Simulation summary

BiScS₂ (space group C2/c) was studied in r²SCAN+rVV10, where its ε″ (interband, 0.5 eV) equals 0.26, its ε″ (interband, 0.75 eV) equals 0.11, its ε″ (interband, 1 eV) equals 0.43, its ε″ (interband, 1.25 eV) equals 1.8, its ε″ (interband, 1.5 eV) equals 2.9 and its ε″ (interband, 2 eV) equals 8.2.

Within r²SCAN+rVV10, C₂H₂KN₅O₂ (space group P2₁/c) is found to have a shear modulus G of 6.9 GPa, an elastic modulus of 18.6 GPa, a Poisson's ratio of 0.34, a density of 1.94 g/cm3, an incompressibility K of 17.0 GPa and an elastic anisotropy (universal index) of 3.6.